DFT results

Calculations on La$_{2}$YLuO$_{6}$ [P3m1] ((0001) plane strained biaxially by -1.5%) with B3LYP yield a theoretical band-gap energy of 6.11 eV.
Calculations on ordered NiSi$_{0.5}$Ge$_{0.5}$ [Pmc2$_{1}$] (uniaxial strain ∥ [010]: -1.5%) with DFT (PBE) yield a mean atomic volume of 12.9 Å³/atom.
Calculations on defect pyrochlore silver tantalate with DFT (PBE) yield an electron effective mass of 0.41 m_e.
Calculations on AlCl3 [R-3] (with the lattice vectors of FeCl3) with r2SCAN+rVV10 (remark: doubtful) yield an electron effective mass of 0.53 m_e.
With DFT (PBEsol), we obtain for RhCo$_{2}$ [C2/m] an electronic DOS in a window of about ±0.2 eV centered on the Fermi energy of 1.473 states/eV per atom, a spin polarization near E$_{F}$ of -17.33 % and a maximum site-projected spin moment of 1.706 μB.
Calculations on Hf$_{3}$Ti$_{2}$NbN$_{6}$ [Amm2] with DFT (PBE) yield a cell length a of 5.375 Å, a unit cell dimension b of 3.061 Å, a unit-cell parameter c of 15.90 Å, a crystal density of 10.26 g/cm3, a nearest-neighbor distance averaged over all atoms of 2.195 Å and a d$_{min}$(N–first shell) of 2.178 Å.
With PET-MAD-S 1.6 (machine-learned potential), we obtain for AlIn$_{2}$GaAs$_{2}$Bi$_{2}$ [Pmm2] a lowest zone-center optical phonon frequency (negative if imaginary) of 36.17 cm⁻¹.
With DFT (PBE), we obtain for Sr2MnO4 [I4/mmm] (+3.38% shear strain between [100] and [001]) (remark: doubtful) an electron effective mass of 0.38 m_e.
With PET-OMat-S (machine-learned potential), we obtain for FeNi$_{2}$TeO$_{6}$ [R3] (remark: not the ground state) a lowest zone-center optical phonon frequency (negative if imaginary) of 145.7 cm⁻¹.
With DFT-LDA, we obtain for W$_{6}$C$_{5}$ [C2/m] (remark: doubtful: it includes the strain energy of another functional's geometry) a formation enthalpy of 0.05 eV atom⁻¹.
With GLLB-SC, we obtain for PbSrTi$_{2}$O$_{6}$ [P4mm] (uniaxial strain ∥ [110]: +1.5%) a theoretical direct gap E$_{g}$,dir of 4.012 eV.
Calculations on HfIr2 [Fd-3m] (on the lattice of HfCo2) with optB88-vdW yield a DOS at E$_{F}$ of 0.683 states/eV per atom.
With EAM (force field), we obtain for Fe$_{4}$Co$_{3}$Ni [I4/mmm] (+2.4% biaxial (100) strain at constant perpendicular cell length) a strain energy of 15.62 meV/atom and an average in-plane stress (σ$_{xx}$ + σ$_{yy}$)/2 (tensile > 0) of 8.655 GPa.
Calculations on MgCo$_{6}$Si$_{6}$ [P6/mmm] with MACE-MPA-0 (machine-learned potential) yield a lowest zone-center optical phonon frequency (negative if imaginary) of -51.96 cm⁻¹.
With DFT (PBE), we obtain for W$_{2}$MoSi$_{6}$ [C222] ((100) plane strained biaxially by +1.6%) (remark: without LO-TO splitting) a highest Γ-point phonon frequency of 394 cm⁻¹.
With DFT-LDA, we obtain for antiperovskite Co3SnC [Pm-3m] (+2.4% biaxial strain in the (001) plane) an electronic DOS in a window of about ±0.2 eV centered on the Fermi energy of 1.009 states/eV per atom, a spin polarization near E$_{F}$ of 4.11 % and a maximum site-projected spin moment of 0.411 μB.
Calculations on CdHg$_{2}$ZnS$_{4}$ [Cm] (shear strain of +4.5% between the [010] and [100] directions) with DFT (PBE) yield a nearest-neighbor distance averaged over all atoms of 2.467 Å, a d$_{min}$(S–first shell) of 2.358 Å and a longest S bond length in the first coordination shell of 2.617 Å.
With SevenNet-l3i5+D3(BJ) (machine-learned potential), we obtain for SnGeSi2O8 [Cmm2] (-2% uniaxial strain along [100]) a mean atomic volume of 9.2 Å³/atom.
With DFT (PBE), we obtain for In3Ga2ScN6 [P3m1] an electron effective mass of 0.09 m_e.
Calculations on ScHfFe4 [F-43m] with DFT (PBEsol) yield a cell length a of 6.857 Å, a crystal density of 9.206 g/cm3 and a nearest-neighbor distance averaged over all atoms of 2.563 Å.
With PBE+D3(BJ), we obtain for ZrV$_{2}$SSe$_{5}$ [P3m1] a magnetic moment per atom of 0.22 μB/atom.
Calculations on K$_{2}$TeCl$_{3}$I$_{3}$ [R3m] with PBE0@PBE yield a theoretical band-gap energy of 3.08 eV.
With DFT (PBE), we obtain for MoGeSi [Cmmm] (uniaxial strain ∥ [001]: -1.2%) a mean atomic volume of 14.4 Å³/atom.
With WC, we obtain for HfCo5NiGe6 [Cmm2] (at 15 GPa) a magnetic moment per atom of 0.02 μB/atom.